Crystal  Symmetry  System  experimental value  Functional  Remark  Result
Ta7Fe6  R-3m  spins ferromagnetic  -  PBEsol  -  N(E) within ~0.4 eV of E_F 1.053 states/eV per atom; DOS spin polarization near E_F -9.93 %; highest spin magnetic moment among all atomic sites 1.339 μB
AlTa3C2 MAX phase  -  -  -  WC  -  N(E) within ~0.4 eV of E_F 0.195 states/eV per atom
Pd3Ca2Ba2ZnO8  P4/mmm, tetragonal  -  -  PBE  -  N(E) within ~0.4 eV of E_F 0.219 states/eV per atom
lithiated spinel NiLiO2  -  -  -  r2SCAN  -  N(E) within ~0.4 eV of E_F 0.474 states/eV per atom; DOS spin polarization near E_F 99.92 %; highest spin magnetic moment among all atomic sites 0.965 μB
V2W2Ge3Si5  Pm, monoclinic  -  -  r2SCAN  -  N(E) within ~0.4 eV of E_F 0.306 states/eV per atom
RuTiO4  P-421m, tetragonal  (100) biaxial strain, ε = +0.5%  -  r2SCAN  -  N(E) within ~0.4 eV of E_F 0.486 states/eV per atom; energy relative to the unstrained structure 0.316 meV per atom; average in-plane normal stress (+ tensile, − compressive) 1.149 GPa
Ta3ZrSi2  Pmc21, orthorhombic  (001) biaxial strain, ε = +3%  -  PBE  -  N(E) within ~0.4 eV of E_F 0.606 states/eV per atom; energy relative to the unstrained structure 29.90 meV per atom; average in-plane normal stress (+ tensile, − compressive) 8.862 GPa
Ni5Pd4Fe2Mn  Pmm2, orthorhombic  (001) plane strained biaxially by +2%, remaining dimensions unchanged  -  PBEsol  -  N(E) within ~0.4 eV of E_F 0.845 states/eV per atom; DOS spin polarization near E_F -46.01 %; highest spin magnetic moment among all atomic sites 3.513 μB; energy relative to the unstrained structure 12.94 meV per atom; average in-plane normal stress (+ tensile, − compressive) 8.040 GPa
Co6ZrGe6  P6/mmm, hexagonal  (11-20) plane strained biaxially by +1.6%, remaining dimensions unchanged  -  r2SCAN  -  N(E) within ~0.4 eV of E_F 0.598 states/eV per atom
alpha-MnTe  P63/mmc, hexagonal  AFM, alternating (10-10) planes  MnTe (NiAs type, P63/mmc): ordered moment = 5 μB (for Mn)  PBEsol  -  N(E) within ~0.4 eV of E_F 0.510 states/eV per atom; highest spin magnetic moment among all atomic sites 4.169 μB; E − E_FM (FM-initialized reference) -32.69 meV per Mn atom
TiV4Si3  I4/mcm  -3% biaxial strain in the (001) plane  -  r2SCAN  doubtful: the average over energy may be far from the value at the Fermi level itself, and can even change the other way  N(E) within ~0.4 eV of E_F 0.798 states/eV per atom
Ni7Co2Fe3  P-4m2, tetragonal  (001) biaxial strain, ε = -1.2%  -  PBEsol  -  N(E) within ~0.4 eV of E_F 0.819 states/eV per atom; DOS spin polarization near E_F -51.15 %; highest spin magnetic moment among all atomic sites 2.747 μB; energy relative to the unstrained structure 2.869 meV per atom; average in-plane normal stress (+ tensile, − compressive) -3.551 GPa
CoMnSc12Te4  P-62m, hexagonal  under 4 GPa  -  PBE  -  N(E) within ~0.4 eV of E_F 0.981 states/eV per atom
MoTiZr2Si8  P2, monoclinic  -  -  LDA (VWN)  -  N(E) within ~0.4 eV of E_F 0.295 states/eV per atom
simple cubic Sn  -  -  -  WC  -  N(E) within ~0.4 eV of E_F 0.554 states/eV per atom
Mn5Nb5Si6  P31m, trigonal  -  -  r2SCAN  -  N(E) within ~0.4 eV of E_F 0.564 states/eV per atom; DOS spin polarization near E_F -0.15 %; highest spin magnetic moment among all atomic sites 3.421 μB
VW3Ta2C6  Cm, monoclinic  (010) biaxial strain, ε = -1%  -  PBEsol  -  N(E) within ~0.4 eV of E_F 0.525 states/eV per atom; energy relative to the unstrained structure 5.691 meV per atom; average in-plane normal stress (+ tensile, − compressive) -7.995 GPa
Au6In4SnBi  C2/m  -3.6% biaxial strain in the (010) plane, other dimensions held  -  r2SCAN  doubtful: a control may not isolate what it is meant to, or may not be quite as described  N(E) within ~0.4 eV of E_F 0.364 states/eV per atom
ordered Ta0.5Nb0.5N  P-6, hexagonal  -  -  PBEsol  doubtful  N(E) within ~0.4 eV of E_F 0.130 states/eV per atom
Al9Pt2Ca  P6/mmm, hexagonal  (0001) biaxial strain, ε = -2%  -  PBEsol  -  N(E) within ~0.4 eV of E_F 0.289 states/eV per atom
NiAs-type CrTe  P63/mmc  spins alternating (0001) planes  -  PBE  doubtful  N(E) within ~0.4 eV of E_F 0.989 states/eV per atom; energy relative to the FM-initialized state 90.24 meV per Cr atom
ZnNi2Zr2Ge  Amm2, orthorhombic  [010] axis strained uniaxially by -1%  -  PBE  -  N(E) within ~0.4 eV of E_F 0.979 states/eV per atom; DOS spin polarization near E_F 8.05 %; highest spin magnetic moment among all atomic sites 0.316 μB; energy relative to the unstrained structure 0.914 meV per atom; uniaxial stress σ (positive in tension) -1.844 GPa
Al4Ni4Co3  P3m1, trigonal  -  -  PBEsol  -  N(E) within ~0.4 eV of E_F 1.028 states/eV per atom
Ni2CoRuSi8  P4mm, tetragonal  -  -  optB88-vdW  -  N(E) within ~0.4 eV of E_F 0.297 states/eV per atom
MoTiN2  P3m1, trigonal  -  -  PBEsol  -  N(E) within ~0.4 eV of E_F 0.485 states/eV per atom; DOS spin polarization near E_F 3.97 %; highest spin magnetic moment among all atomic sites 0.514 μB
HfV3Si8  Amm2  -  -  PBEsol  -  N(E) within ~0.4 eV of E_F 0.536 states/eV per atom
ordered W0.75Mo0.25Te2  Pm, monoclinic  under 4 GPa  -  LDA  -  N(E) within ~0.4 eV of E_F 0.320 states/eV per atom
WTe2  Pmn21  +2% uniaxial strain along [010]  -  PBE+D3(BJ)  -  N(E) within ~0.4 eV of E_F 0.318 states/eV per atom; energy relative to the unstrained structure 4.423 meV per atom; uniaxial stress σ (positive in tension) 2.859 GPa
RuCo2NiSi8  Cmmm  at 10 GPa  -  PBE  -  N(E) within ~0.4 eV of E_F 0.304 states/eV per atom
PbSiCSn  P3m1, trigonal  -  -  rev-vdW-DF2  -  N(E) within ~0.4 eV of E_F 0.333 states/eV per atom
fcc Ni  -  spin-paired calculation  -  LDA  doubtful: the average over energy may be far from the value at the Fermi level itself, and can even change the other way  N(E) within ~0.4 eV of E_F 2.116 states/eV per atom
NbZr4HfN6  Cm, monoclinic  -  -  PBEsol  -  N(E) within ~0.4 eV of E_F 0.345 states/eV per atom